Calculated properties

According to LDA on r²SCAN+rVV10 geometries, a Pca2_1 ZrO$_{2}$ (100) slab in vacuum (6 cation layers) (polar along c, 1×2 lateral cell, bare faces, 1 Y for Zr with 1 H at interstitial sites per 51 Å², at the outermost cation layer) (remark: not checked against measurements; the doped film is only metastable) has a solution energy (taking up bixbyite Y2O3 and H2O and giving off monoclinic ZrO2) of -1.548 eV per Y and a change on doping in the vacuum-level step (face near the dopants minus far face) of -1.12 eV.
According to r²SCAN+rVV10, a Pca2_1 HfO$_{2}$ (010) slab in vacuum (6 cation layers) (polar axis c, 2×1 cell, bare, 2 Y for Hf and 1 O vacancy per 53 Å² cell, dopants in the middle layers) (remark: not checked against measurements; includes the doped film's leaving its phase) has a solution energy (taking up bixbyite Y2O3 and giving off monoclinic HfO2) of -0.465 eV per Y.